Calculated properties

gas-phase electron-impact dissociative ionization e + GaH₃(OH₂) → GaH₂(OH₂)⁺ + H + 2e; r2SCAN-D4//ωB97X-D3(BJ) (remark: not checked against measurements); Eth (thermochemical, 0 K) 9.31 eV
gas-phase ion-pair dissociation e⁻ + SbHCl → SbCl⁺ + H⁻ + e⁻; B2GP-PLYP-D3(BJ)//ωB97X-D3(BJ) (remark: not checked against measurements); Eth (thermochemical, 0 K) 10.26 eV
gas-phase reaction e + CF₂ClBr → CF₂Cl + Br⁺ + 2e; PBE0-D3(BJ)//ωB97X-D3(BJ); Eth (thermochemical, 0 K) 14.43 eV
gas-phase ion-pair formation e⁻ + SiH(NEt2)2 → SiH(NEt2)⁻ + NEt2⁺ (rearranged) + e⁻; PBE0-D3(BJ)//ωB97X-D3(BJ) (remark: not checked against measurements); Eth (thermochemical, 0 K) 7.18 eV
gas-phase dissociative ionization e⁻ + InMeI → InMe + I⁺ + 2 e⁻; CCSD(T)//ωB97X-D3(BJ) (remark: not checked against measurements); Eth (thermochemical, 0 K) 11.81 eV
gas-phase ion-pair dissociation e⁻ + BH₂F → BHF⁺ + H⁻ + e⁻; r2SCAN-D4//ωB97X-D3(BJ) (remark: not checked against measurements); Eth (thermochemical, 0 K) 11.71 eV
the gas-phase dissociative ionization e⁻ + RhClBr2 → RhClBr + Br⁺ + 2 e⁻; B2GP-PLYP-D3(BJ)//ωB97X-D3(BJ) (remark: not checked against measurements; a ground state's spin is unsure); Eth (thermochemical, 0 K) 13.69 eV
gas-phase reaction e + GeHF₃ → GeHF₂ + F⁺ + 2e; r2SCAN-D4//ωB97X-D3(BJ) (remark: not checked against measurements); Eth (thermochemical, 0 K) 22.89 eV
gas-phase dissociative electron attachment e⁻ + AlMeI → AlI + CH3⁻; PBE0-D3(BJ)//ωB97X-D3(BJ) (remark: not checked against measurements); Eth (thermochemical, 0 K) 1.70 eV
the gas-phase dissociative electron attachment e⁻ + Sb(vinyl)Cl2 → SbCl2⁻ + C2H3; B2GP-PLYP-D3(BJ)//ωB97X-D3(BJ) (remark: not checked against measurements; a ground state's spin is unsure); Eth (thermochemical, 0 K) 1.01 eV
gas-phase ion-pair dissociation e⁻ + SeOBr₂ → SeOBr⁺ + Br⁻ + e⁻; CCSD(T)//ωB97X-D3(BJ) (remark: not checked against measurements); Eth (thermochemical, 0 K) 7.64 eV
gas-phase ion-pair formation e⁻ + GeH3(NEtMe) → GeH3⁻ + NEtMe⁺ (rearranged) + e⁻; r2SCAN-D4//ωB97X-D3(BJ) (remark: not checked against measurements); Eth (thermochemical, 0 K) 6.47 eV
gas-phase reaction e + SnH₂Cl → SnHCl + H⁺ + 2e; ωB97M-V//ωB97X-D3(BJ) (remark: not checked against measurements); Eth (thermochemical, 0 K) 15.05 eV
gas-phase ion-pair dissociation e⁻ + TiHF₃ → TiF₃⁺ + H⁻ + e⁻; PBE0-D3(BJ)//ωB97X-D3(BJ) (remark: not checked against measurements); Eth (thermochemical, 0 K) 11.04 eV
gas-phase ion-pair dissociation e⁻ + SbHBr → SbH⁺ + Br⁻ + e⁻; B2GP-PLYP-D3(BJ)//ωB97X-D3(BJ) (remark: not checked against measurements); Eth (thermochemical, 0 K) 7.96 eV
gas-phase electron-impact dissociative ionization e + IrHCl → IrH⁺ + Cl + 2e; r2SCAN-D4//ωB97X-D3(BJ) (remark: not checked against measurements); Eth (thermochemical, 0 K) 12.31 eV